r2SCANh predicts that CaHgSn$_2$S$_6$O$_{24}$ in R3, No. 146 has a net magnetization of 0.00 μ_B/atom.

HSE06+D3 predicts that Sn$_{19}$In$_2$Sr$_{19}$O$_{40}$ in C2, No. 5 has a mean atomic volume of 19.7 Å^3/atom.

r2SCAN predicts that Be$_3$W in P-3m1, No. 164 has a crystal density of 8.82 g cm⁻³, an energy above the convex hull of competing phases of 109 meV per atom, an energy of cohesion of 4.98 eV per atom and a density of states at the Fermi energy of 0.17 per eV per atom.

r2SCAN+rVV10 predicts that the (011) surface of BaSnS3 in Pnma has an ionization energy of 5.63 eV.

r2SCAN gives a (010)-oriented surface of ThGeO$_4$ (thorium germanate) in P2$_1$/c, No. 14 an E$_{surf}$ of 0.84 J/m².

r2SCAN predicts that Zr3Au2C2 in R-3m has a bulk modulus of 162 GPa.

HSE06 gives Cs2Cu2ThS4 in Pbam a computed direct gap E$_g$^dir of 2.61 eV, a computed fundamental gap including spin–orbit effects of 2.58 eV, a crystal density of 4.55 g cm⁻³ and an energy above the convex hull of competing phases of 71 meV per atom.

r2SCAN gives a (211)-oriented Ru$_6$Ca$_4$O$_{19}$ surface in I23, No. 197 an E$_{surf}$ of 1.06 J/m².